Simulation summary

formula; system; theory; remark; infrared intensity (per cell, field normal to the surface) [km/mol]
otherwise bare Si(001)-2×1; "band of the Si-Cl stretch of Cl bonded to Si (mixed with the motion of the slab's own bonds; one mode per cell) at the reacting site before the step Cl* + H* → HCl(g) (at the two atoms of one dimer (Si-Cl and Si-H)), 2.4 nm² surface cell"; DFT-PBEsol; not checked against measurements; 21